Calculated properties

InGaZnO₄ (amorphous), O atom (bonded to 3 In and 1 Zn at 1.98 to 2.16 Å), quenched sample no. 1, free of defects
functional: LAK on r2SCAN geometries
remark: such values missed their lab check; a learned potential made the glass
quadrupole coupling C_Q of ¹⁷O: -2.09 MHz